formula & symmetry & case & method & remark & result \\
\hline
ZnTe & Pmmn & In substituting for Zn (site 1 of 2), 1 in 12 & PBEsol+D3(BJ) & doubtful: it includes the strain energy of another functional's geometry & energy of substitution 1.03 eV \\
Bi2Te2Se & P21/m & (010) surface, 8.7 Å film & PBEsol & doubtful: the cells may differ in a second way, such as a distortion that only some of them made, so their differences needn't come from the stated change & surface energy 0.28 J/m2 \\
4H-lead diiodide & - & point defect Bi$_\text{Pb}$, dopant: Bi, 12.5% & r2SCAN+D3(BJ) & doubtful: the moment doesn't fit the electron count, so bands are partly filled on this k-mesh & total spin magnetic moment of the cell 0.778 μB; max. atomic spin moment m$_{s}$ 0.288 μB \\
Sr3CoC3PN2 & Pm & - & GW (G0W0 from PBEsol) & - & calculated band gap 1.20 eV \\